Simulation summary

According to PBEsol (partly with r2SCAN force constants) + T-matrix and Boltzmann transport, an interstitial B atom in beta-silicon nitride (charge +1, no free-carrier scattering, 1e20 defects/cm³, averaged over directions) (remark: the same calculation in r2SCAN missed its lab check on dopants that give free carriers; the defect's scattering is probably a little low; this method makes the pure crystal's conductivity far too high) has an added thermal resistivity at 300 K of 5.6 m K/kW.